Calculated properties

With r2SCAN meta-GGA, we obtain for the (311) face of L12 VCo₃ (t_film = 4.2 Å) (remark: doubtful: this method may have relaxed the cell to another structure than the given one) a surface energy γ of 2.65 J/m².
Calculations on monoclinic Cs₂SrPb₂Se₄ (space group C2/m) with GGA-PBEsol yield a formation energy of -1.07 eV per atom.
Calculations on orthorhombic KAg₃ZrSe₂S₂ (space group Cmm2) with LAK yield a volume of 30.0 Å^3/atom.
Calculations on the V_Sb⁰ defect (next to 1 Co and 3 Fe) in rhombohedral Ti₂FeCoSb₂ (space group R3m) (vs. pure elements, 24 atoms/cell) with r2SCAN meta-GGA (remark: doubtful) yield a formation energy of 4.87 eV.
With GGA-PBEsol, we obtain for orthorhombic EuZnAl₃ (space group F222) a polycrystalline longitudinal elastic wave velocity v_l of 4.962 km/s, an aggregate shear-wave velocity V_S of 2.955 km/s and a Debye temperature Θ_D from the average sound velocity of 360.5 K.
With r2SCAN meta-GGA, we obtain for the (110) face of tetragonal PtPd₃Au₂ (space group P4/mmm) (t_film = 11.9 Å) a work function of 5.29 eV.
With r²SCAN+SOC, we obtain for the (101̄0) face of trigonal ScHf₂N₃ (space group P3̄m1) (t_film = 11.0 Å) a density of states N(E) averaged over approximately E_F ± 0.2 eV of 0.260 states/eV per atom.
With HSE06 hybrid DFT, we obtain for the (100) face of orthorhombic In₃Al₂Sb₅ (space group Imm2) (t_film = 9.0 Å) a surface energy γ of 0.48 J/m².
Calculations on a (11-20) film of LaAuAs (about 9 Å thick (on the ordered crystal's own axes)) with HISS yield a work function of 4.24 eV.
With GGA-PBEsol, we obtain for the In_Ga defect in monoclinic La₅Ga₂ (space group C2/c) (1 out of 8) a density of states N(E) averaged over approximately E_F ± 0.4 eV of 1.172 states/eV per atom.
Calculations on the S_P defect (5-fold site) in orthorhombic Ca₂Ni₄ZnP₃ (space group C222) (1 out of 9) with DFT-LDA (remark: doubtful: it includes the strain energy of another functional's geometry) yield a substitution energy E_sub of -0.14 eV.
Calculations on the Bi_Cu defect in orthorhombic Cu₂GeS₃ (space group Imm2) (1 out of 10) with r2SCAN meta-GGA yield a density of states N(E) averaged over approximately E_F ± 0.4 eV of 0.113 states/eV per atom.